[DFT-r2SCAN] NaLi2AsO4 (Pmn21): elastic constant (C11) = 132 GPa, elastic constant (C12) = 64.0 GPa, elastic constant (C13) = 52.1 GPa, elastic constant (C22) = 82.2 GPa, elastic constant (C23) = 20.1 GPa, elastic constant (C33) = 111 GPa
[r2SCAN and HSE06] MgCr2SnSe6 (R3): elastic constant (C11) = 124 GPa, elastic constant (C12) = 49.1 GPa, elastic constant (C13) = 48.1 GPa, elastic constant (C33) = 109 GPa, elastic constant (C44) = 42.3 GPa, elastic constant (C14) = -5.7 GPa
[DFT-r2SCAN] Sr2MgSnO5 (Cmc21): elastic constant (C44) = 67.2 GPa, elastic constant (C55) = 37.2 GPa, elastic constant (C66) = 67.8 GPa
[DFT-r2SCAN] SrNbVO6 (P3): elastic constant (C11) = 208 GPa, elastic constant (C12) = 97.5 GPa, elastic constant (C13) = 52.9 GPa, elastic constant (C33) = 105 GPa, elastic constant (C44) = 40.3 GPa, elastic constant (C14) = -7.4 GPa
[DFT-r2SCAN] SrGeTeO6 (P312): elastic constant (C11) = 260 GPa, elastic constant (C12) = 111 GPa, elastic constant (C13) = 55.9 GPa, elastic constant (C33) = 129 GPa, elastic constant (C44) = 45.1 GPa, elastic constant (C15) = -19.9 GPa
[r2SCAN+rVV10 and r2SCAN] SrBr2·6H2O (P321): elastic constant (C11) = 41.0 GPa, elastic constant (C12) = 25.4 GPa, elastic constant (C13) = 13.2 GPa, elastic constant (C33) = 32.6 GPa, elastic constant (C44) = 10.4 GPa, elastic constant (C14) = -0.7 GPa
[r2SCAN+rVV10 and r2SCAN] HfSeS (P3m1): elastic constant (C11) = 139 GPa, elastic constant (C12) = 27.0 GPa, elastic constant (C13) = 8.5 GPa, elastic constant (C33) = 36.4 GPa, elastic constant (C44) = 10.4 GPa, elastic constant (C14) = -3.1 GPa
[r2SCAN+rVV10 and r2SCAN] AgAlP2Se6 (C2): elastic constant (C44) = 6.8 GPa, elastic constant (C55) = 7.2 GPa, elastic constant (C66) = 30.9 GPa, elastic constant (C15) = 0.6 GPa, elastic constant (C25) = -1.2 GPa, elastic constant (C35) = -0.2 GPa
[DFT-r2SCAN] γ-P3N5 (Imm2): elastic constant (C11) = 882 GPa, elastic constant (C12) = 13.2 GPa, elastic constant (C13) = 27.8 GPa, elastic constant (C22) = 298 GPa, elastic constant (C23) = 39.2 GPa, elastic constant (C33) = 192 GPa
[r2SCAN+rVV10 and r2SCAN] BaS3 (barium trisulfide) (P21212): elastic constant (C44) = 16.4 GPa, elastic constant (C55) = 17.8 GPa, elastic constant (C66) = 20.3 GPa
[DFT-r2SCAN] NaSiBO4 (P63): elastic constant (C11) = 207 GPa, elastic constant (C12) = 55.0 GPa, elastic constant (C13) = 33.7 GPa, elastic constant (C33) = 182 GPa, elastic constant (C44) = 70.3 GPa
[r2SCAN+U and HSE06] Cr4OF11 (P2): elastic constant (C44) = 31.2 GPa, elastic constant (C55) = 33.6 GPa, elastic constant (C66) = 102 GPa, elastic constant (C15) = -14.1 GPa, elastic constant (C25) = -10.8 GPa, elastic constant (C35) = -21.7 GPa
[DFT-r2SCAN] MgInAlO4 (P4122): elastic constant (C11) = 316 GPa, elastic constant (C12) = 82.4 GPa, elastic constant (C13) = 157 GPa, elastic constant (C33) = 221 GPa, elastic constant (C44) = 120 GPa, elastic constant (C66) = 41.3 GPa
[r2SCAN+U and HSE06] cubic nickel iodine boracite (Ni3B7O13I): elastic constant (C11) = 348 GPa, elastic constant (C12) = 84.5 GPa, elastic constant (C44) = 70.0 GPa
[r2SCAN+rVV10 and r2SCAN] In3AsTeSe2 (Cm): elastic constant (C11) = 66.9 GPa, elastic constant (C12) = 13.6 GPa, elastic constant (C13) = 18.9 GPa, elastic constant (C22) = 69.3 GPa, elastic constant (C23) = 19.2 GPa, elastic constant (C33) = 48.6 GPa
[DFT-r2SCAN] KNaSnF6 (Pna21): elastic constant (C44) = 17.9 GPa, elastic constant (C55) = 10.2 GPa, elastic constant (C66) = 19.9 GPa
[DFT-r2SCAN] AgGaO2 (silver gallium oxide) (I-42d): elastic constant (C11) = 148 GPa, elastic constant (C12) = 126 GPa, elastic constant (C13) = 104 GPa, elastic constant (C33) = 112 GPa, elastic constant (C44) = 8.3 GPa, elastic constant (C66) = 36.8 GPa
[DFT-r2SCAN] MgGeN2 (magnesium germanium nitride) (I-42d): elastic constant (C11) = 257 GPa, elastic constant (C12) = 104 GPa, elastic constant (C13) = 141 GPa, elastic constant (C33) = 193 GPa, elastic constant (C44) = 146 GPa, elastic constant (C66) = 110 GPa
[DFT-r2SCAN] Ag2HgSiSeS3 (Cm): elastic constant (C44) = 21.1 GPa, elastic constant (C55) = 16.8 GPa, elastic constant (C66) = 10.1 GPa, elastic constant (C15) = 0.8 GPa, elastic constant (C25) = 2.0 GPa, elastic constant (C35) = 1.7 GPa
[r2SCAN+rVV10 and r2SCAN] CdS (cadmium sulphide) (R3m): elastic constant (C11) = 86.9 GPa, elastic constant (C12) = 54.8 GPa, elastic constant (C13) = 47.5 GPa, elastic constant (C33) = 95.2 GPa, elastic constant (C44) = 13.7 GPa, elastic constant (C14) = -3.8 GPa
[DFT-r2SCAN] cristobalite-type boron arsenate: elastic constant (C16) = 0.1 GPa
[r2SCAN+rVV10 and r2SCAN] PbO (lead(II) oxide) (Pmn21): elastic constant (C11) = 112 GPa, elastic constant (C12) = 11.9 GPa, elastic constant (C13) = 11.2 GPa, elastic constant (C22) = 36.6 GPa, elastic constant (C23) = 11.6 GPa, elastic constant (C33) = 49.7 GPa
[r2SCAN+rVV10 and r2SCAN] SnO (tin monoxide) (Pmn21): elastic constant (C11) = 113 GPa, elastic constant (C12) = 2.5 GPa, elastic constant (C13) = 16.4 GPa, elastic constant (C22) = 33.7 GPa, elastic constant (C23) = 11.8 GPa, elastic constant (C33) = 17.7 GPa
[r2SCAN+U and HSE06] WO(PO4) (P212121): elastic constant (C11) = 130 GPa, elastic constant (C12) = 27.6 GPa, elastic constant (C13) = 9.6 GPa, elastic constant (C22) = 130 GPa, elastic constant (C23) = 51.8 GPa, elastic constant (C33) = 142 GPa
[DFT-r2SCAN] Cu2ZnSiSe3S (Cm): elastic constant (C11) = 124 GPa, elastic constant (C12) = 38.8 GPa, elastic constant (C13) = 61.7 GPa, elastic constant (C22) = 131 GPa, elastic constant (C23) = 61.8 GPa, elastic constant (C33) = 103 GPa
[r2SCAN+U and HSE06] NiInGaF6 (P312): elastic constant (C11) = 85.5 GPa, elastic constant (C12) = 44.9 GPa, elastic constant (C13) = 27.5 GPa, elastic constant (C33) = 47.0 GPa, elastic constant (C44) = 10.2 GPa, elastic constant (C15) = 3.6 GPa
[DFT-r2SCAN] SrGeO3 (P212121): elastic constant (C11) = 76.9 GPa, elastic constant (C12) = 52.2 GPa, elastic constant (C13) = 36.8 GPa, elastic constant (C22) = 112 GPa, elastic constant (C23) = 35.1 GPa, elastic constant (C33) = 101 GPa
[r2SCAN+U and HSE06] Li3FeF6 (lithium hexafluoroferrate) (Pna21): elastic constant (C44) = 38.4 GPa, elastic constant (C55) = 27.9 GPa, elastic constant (C66) = 31.2 GPa
[r2SCAN+rVV10 and r2SCAN] AgIn5Se8 (P-42m): elastic constant (C11) = 49.2 GPa, elastic constant (C12) = 34.6 GPa, elastic constant (C13) = 25.3 GPa, elastic constant (C33) = 41.2 GPa, elastic constant (C44) = 19.0 GPa, elastic constant (C66) = 29.2 GPa
[DFT-r2SCAN] InNb3O9 (P21): elastic constant (C44) = 25.0 GPa, elastic constant (C55) = 99.5 GPa, elastic constant (C66) = 14.8 GPa, elastic constant (C15) = -13.2 GPa, elastic constant (C25) = -4.7 GPa, elastic constant (C35) = -35.4 GPa
[DFT-r2SCAN] ordered BeGeAs0.5P1.5 (C2): elastic constant (C46) = 0.0 GPa
[DFT-r2SCAN] Ag2ZnIn2S5 (Cm): elastic constant (C46) = -4.4 GPa